Formula; Space group; System; Method; Surface energy [J/m²]
CoNi; Pmma; (001) surface; r2SCAN meta-GGA; 2.43
BCo₂Re₃Ta₃ (303̄1) surface; P6̄2m; -; r2SCAN meta-GGA; 3.23
Ca₂HfO₆Zr (100) surface; P4₂/n; -; r2SCAN meta-GGA; 1.23
Sc3P; Pnma; (301) surface; r2SCAN meta-GGA; 1.46
Hf6BSb2; P-62m; (21-30) surface; r2SCAN meta-GGA; 1.82
TeZr₈ (0001) surface; P6̄m2; -; r2SCAN meta-GGA; 1.07
CdHg₃O₁₆PbSn₃Zn₄ (001) surface; P2; -; r2SCAN meta-GGA; 0.70
Hf6NiAlSb; P-62c; (21-30) surface, no spin; r2SCAN meta-GGA; 1.99